{"compound": "zinc oxide (ZnO)", "space_group": "P63mc, hexagonal", "system": "wurtzite phase, (10-10) biaxial tension, equal in-plane strains, zero stress normal to the plane", "method": "DFT (r2SCAN)", "remark": "not checked against measurements; approximate; only a few wavevectors were tested", "true stress at the onset of the first instability (elastic) [GPa]": 21.5, "biaxial ε_eng at instability onset [%]": 12.8}